{"formula": "β-Si3N4", "sg": "P63/m", "case": "C on Si's site next to P on Si's site, charge 0, spin 1/2, about C1 symmetry, nucleus: N with 1 C at 1.44 Å and 2 Si at 1.75 to 1.76 Å, 1.44 Å from the atom with the most spin", "xc": "DD-PBE0 on HSE06 geometries", "a_iso(¹⁴N) [MHz]": -3.05, "axial part b of the ¹⁴N hyperfine interaction (A∥ = a_iso + 2b) [MHz]": 3.27, "CQ(¹⁴N) [MHz]": -3.39, "net unpaired spin inside the atomic Voronoi polyhedron [electrons]": 0.062}